DFT results

[r²SCAN molecular dynamics] AlF₃, F PKA, α-AlF₃, 2 Al neighbours, 176-atom supercell at 0 K, PKA direction [0.86 0.14 -1 0.32], 29° from the closest bond direction, impact parameter 0.9 Å with the Al atom 1.6 Å ahead: greatest kinetic energy of any other atom (after a recoil of 29.7 eV) = 6.3 eV
[r²SCAN molecular dynamics] Sb₂Te₃, Sb PKA, tetradymite, 6 Te neighbours, 140 atoms, 0 K, r2SCAN+rVV10 lattice, kick direction [-0.84 1 -0.16 -0.28], 14° off the nearest bond, impact parameter 0.8 Å at the Te atom 3.1 Å downstream: greatest kinetic energy of any other atom (after a recoil of 6.91 eV) = 3.6 eV, greatest kinetic energy of any other atom (after a recoil of 9.95 eV) = 5.6 eV, greatest kinetic energy of any other atom (after a recoil of 10.9 eV) = 6.2 eV, greatest kinetic energy of any other atom (after a recoil of 11.9 eV) = 6.9 eV
[r²SCAN molecular dynamics] InGaZnO₄, O PKA, layered Ga/Zn-ordered structure (b < a < c), PKA bonded to 2 Ga and 2 Zn, 182-atom supercell, 0 K, recoil about 3° off a bond axis, directed away from that neighbour, 62° from aiming at any bonded neighbour, 102° from the c axis, passing 1.0 Å from the O atom 4.2 Å ahead (remark: may be off, as a trajectory didn't conserve energy well): greatest kinetic energy of any other atom (after a recoil of 15.7 eV) = 1.9 eV
[r²SCAN molecular dynamics] HfO2, recoiling O atom, monoclinic baddeleyite structure, axes a < b < c, β = 99°, bonded to 4 Hf, 192-atom cell at 0 K, kicked about 3° off [100], 61° from pointing at a bonded neighbour, on a line that passes 1.1 Å from the O atom 2.8 Å ahead: greatest kinetic energy of any other atom (after a recoil of 11.9 eV) = 2.6 eV, greatest kinetic energy of any other atom (after a recoil of 14.3 eV) = 3.5 eV, greatest kinetic energy of any other atom (after a recoil of 17.2 eV) = 3.5 eV, greatest kinetic energy of any other atom (after a recoil of 20.6 eV) = 2.1 eV, greatest kinetic energy of any other atom (after a recoil of 24.8 eV) = 2.7 eV, greatest kinetic energy of any other atom (after a recoil of 29.7 eV) = 3.3 eV
[r²SCAN molecular dynamics] BN (F4̄3m), B PKA, 184-atom cell, T = 0 K, struck atom bound to 4 N atoms, initial momentum tilted about 3° from [100] and 53° from the direction of a bonding partner, B atom 3.6 Å forward along the recoil axis at a lateral offset of 0.2 Å: greatest kinetic energy of any other atom (after a recoil of 11.9 eV) = 1.4 eV, greatest kinetic energy of any other atom (after a recoil of 14.3 eV) = 1.1 eV, greatest kinetic energy of any other atom (after a recoil of 17.2 eV) = 0.9 eV, greatest kinetic energy of any other atom (after a recoil of 20.6 eV) = 1.0 eV, greatest kinetic energy of any other atom (after a recoil of 24.8 eV) = 2.6 eV, greatest kinetic energy of any other atom (after a recoil of 29.7 eV) = 8.0 eV